orthorhombic tridymite (silica) (C2221), +2.4% (010) biaxial strain; DSH; calculated band gap 10.60 eV; vs measured: unstrained SiO2 (hexagonal, P3121): band gap = 8.9 eV (direct)
tetragonal intermetallic MnIrPt6 (I4/mmm), -1.2% (001) biaxial strain; PBEsol+DMFT; largest lasting moment of a d shell in the paramagnet 4.256 μB; largest instantaneous moment of a d shell 4.330 μB
monoclinic mercury zinc selenide (HgZnSe2) (Cm); r²SCAN; calculated smallest direct gap 0.215 eV
monoclinic Ba4Zn2PNAs2 (Pm), -1% (001) biaxial strain; SevenNet-l3i5 (machine-learned potential); volume 29.7 Å³/atom